* BaMgB₂O₅ (C2): DFT (r2SCAN) unsigned quadrupole coupling constant (QCC) of Mg 18.5 MHz, max. NQR freq. (Mg) 5.53 MHz, principal EFG component Vzz at the B site 2.66 ×10²¹ V/m², electric field gradient asymmetry η at the boron nucleus 0.44, unsigned quadrupole coupling constant (QCC) of B 2.61 MHz, max. NQR freq. (B) 1.35 MHz
* C₁₁H₁₄N₂OS (P1̄): r2SCAN+rVV10 unsigned quadrupole coupling constant (QCC) of S 34.6 MHz, max. NQR freq. (S) 18.6 MHz